Simulation summary

| compound | symmetry | case | theory | remark | result |
|---|---|---|---|---|---|
| wurtzite GaN | - | lithium–lithium complex (Li_Ga–Liᵢ), charge +1, spin 1, about Cs symmetry, nucleus: Ga with 4 N at 1.93 to 1.94 Å, 1.94 Å from the atom with the most spin | DD-PBE0 on HSE06 geometries | - | nuclear quadrupole coupling constant (NQCC) of gallium-69 13.4 MHz; integrated spin magnetization in the atom's Voronoi volume -0.006 electrons |
| monoclinic InGaZnO₄ | P2/m, monoclinic | tungsten dopant on a gallium site (W_Ga), Ga and Zn ordered in rows, charge +2, spin 1/2, about Cs symmetry, nucleus: Ga with 5 O at 1.85 to 2.14 Å, 3.4 Å from the atom with the most spin, mean of 2 alike | HSE | sensitive to the k-mesh | nuclear quadrupole coupling constant (NQCC) of gallium-69 27.1 MHz; η 0.69; integrated spin magnetization in the atom's Voronoi volume 0.002 electrons; s-projected spin magnetization within the atom's PAW sphere 0.001 electrons |
| β-Ga₂O₃ | C2/m, monoclinic | lithium–hydrogen complex (Li_Ga–Hᵢ), charge +1, spin 1, on the Ga site with 4 O at a mean 1.84 Å, about Cs symmetry, nucleus: Ga with 4 O at 1.82 to 1.85 Å, 3.25 Å from the atom with the most spin | HSE | - | nuclear quadrupole coupling constant (NQCC) of gallium-69 -18.6 MHz; η 0.68; integrated spin magnetization in the atom's Voronoi volume -0.004 electrons; s-projected spin magnetization within the atom's PAW sphere -0.002 electrons; p-orbital spin population in the atom's PAW sphere -0.004 electrons; d-orbital spin population in the atom's PAW sphere 0.002 electrons |